Simulation summary

PBE0-D3(BJ)/SMD//B3LYP-D4 with 12 explicit outer waters run on [Mn(C2H4NO2)(H2O)4]⁺(aq) = [Mn(C2H4NO2)(OH)(H2O)3](aq) + H⁺(aq), ligand, in any protonation state: glycinate (remark: the same calculation in ωB97M-V/SMD missed its lab check; the method's mean absolute error on like measurements is 2.2 log units) finished: pK_a at 25 °C = 8.0
r²SCAN molecular dynamics run on initially bare W(110), then modified (added H: 1.2 per nm²), recoil ejection of WH from the surface, kick along the outward normal to the group WH as a whole with ligands that it shared with its neighbours, which has 10 W-W and 2 H-W bonds to the surface and whose W lies 1.10 Å below the highest atom, 0.85 nm² cell at 0 K (remark: this method missed its lab check on differences between elements' cohesive energies) finished: threshold recoil energy (at which the W leaves as W) = 10.5 eV
r²SCAN+rVV10 run on a-SiO2 after densification, reaction Si-O + NH3 → Si-NH2 + H-O of one molecule with one Si-O bond, reacted configuration for one typical 1.62 Å bond, starting first shell of attacked Si: 4 O, of departing O: 2 Si, starting angle at O 125° (remark: the glass is a bond-switching model; other bonds change too) finished: distance between the attacked Si and the leaving O = 2.76 Å, Si(attacked)–N(molecule) distance = 1.78 Å, N(molecule)–H(transferred) distance = 3.23 Å, leaving O–transferred H separation = 0.96 Å
rev-vdW-DF2 run on Al-adatom defect on free-standing monolayer GeS in the puckered phase (remark: the same atoms are lower as another defect; not checked against measurements) finished: defect formation energy in the neutral charge state, with the Al chemical potential set by fcc Al = 1.52 eV
optB88-vdW//rev-vdW-DF2 run on reaction C2H2* → 2 CH* on Si/Ti-terminated C54-TiSi2(131) (axes a < b < c) (remark: the same calculation in rev-vdW-DF2 missed its lab check) finished: activation energy from the adsorbed reactant = 1.13 eV, ETS relative to the gas-phase reactant = -1.71 eV
rev-vdW-DF2 run on Mo(N(CH3)2)4(a) → Mo(N(CH3)2)3(a) + N(CH3)2(a) on Mo(321) at an O precoverage of 10.8 nm⁻², cell cross-section 1.67 nm^2 (remark: this method missed its lab check on clean surfaces' barriers; the layer rearranges into a higher form than its reference, and a lower one may exist; the barrier may be far too high, as the path may not begin at the reactant's lowest pose) finished: activation energy from the adsorbed reactant = 0.58 eV
rev-vdW-DF2 run on SiN(C(CH3)(NCH3))(CH3)* + H* formation from SiHN(C(CH3)(NCH3))(CH3)* on (110)-oriented, Co/Si-terminated CoSi2 (remark: not checked against measurements) finished: reaction energy with each species adsorbed separately = -0.40 eV
r2SCAN run on IrSi [Pnma, No. 62], Cd dissolved, chemical potentials bounded by the elemental phases or spontaneous vacancy formation, competing compounds not considered (remark: this method missed its lab check; this route is in doubt) finished: equilibrium activation energy for diffusion by the Si vacancy mechanism, relative to its most stable site (Ir-rich limit) = 2.99 eV, equilibrium Ea for Si-vacancy-assisted diffusion from the ground-state site, Si-rich = 6.92 eV
rev-vdW-DF2 run on SiH2SiH2 adsorbate on Si-terminated Mo3Si(110) bearing 4.4 Cl atoms nm⁻², cell cross-section 1.35 nm^2 finished: Bader net charge Q_ads = -0.32 e, adsorbate-induced work function change = -0.02 eV, highest harmonic wavenumber of the adsorbate = 2161 1/cm
r²SCAN-D4/SMD//B3LYP-D4 with 12 explicit outer waters run on reaction of [Cu(H2O)6]²⁺ with C5HF6O2⁻ in water to give [Cu(C5HF6O2)(H2O)4]⁺ and 2 H2O, ligand, in any protonation state: hexafluoroacetylacetonate (remark: the same calculation in ωB97M-V/SMD missed its lab check; the method's mean absolute error on like measurements is 2.9 log units) finished: common logarithm of the equilibrium binding constant at 25 °C = 7.2
r2SCAN run on amorphous indium gallium zinc oxide with an atomic ratio of In:Ga:Zn = 3:2:1, O atom (bonded to 1 In, 1 Ga and 1 Zn; 2.65 Å from the defect) at interstitial H (charge -1; as H on metal; nearest metals In at 1.8 Å, Ga at 2.5 Å, Zn at 2.7 Å, In at 3.0 Å and Ga at 3.1 Å) (remark: not checked against measurements; a learned potential made the glass; usually not the lowest form at this charge; without the cell's charged background, about 0.2 eV higher per unit of positive charge; with the core hole its sign may differ) finished: initial-state oxygen 1s core-electron binding energy minus its mean value in the film without defects = -0.15 eV, initial-state contribution to the O 1s binding energy shift, referenced to the same atom with no defect present = -0.22 eV
r2SCAN run on wurtzite GaN [P63mc], Li on Ga's site next to O on N's site, charge -1, atom: Ga with 3 N at 1.92 to 1.93 Å and 1 O at 1.95 Å, 2.0 Å from the defect finished: QTAIM atomic charge of Ga in the ground state = 1.66 e, Δq_Bader(Ga) relative to the pristine bulk = 0.05 e